DFT results

- In2CdCu2Se5(010) surface (space group Cm), d_slab = 6.2 Å: WC (remark: doubtful: the gap is so narrow that the bands may be crossed or inverted) calculated Eg (direct) 0.068 eV
- NaSnGaF6 (space group P312), neutral F vacancy, 27-atom cell, from the pure elements: GGA-PBEsol formation energy 5.2 eV
- H3Sn2PCO3Cl2 (space group P-1), P-site Si (SiP), 1 out of 4: HSE calculated maximum gap around the Fermi energy 2.720 eV, calculated HOMO-LUMO gap 1.367 eV, total spin magnetic moment of the cell 1 μB, maximum local spin moment 0.165 μB
- Al2In6Sb3P3As2 (space group Cm): GGA-PBEsol enthalpy of formation -0.1 eV/atom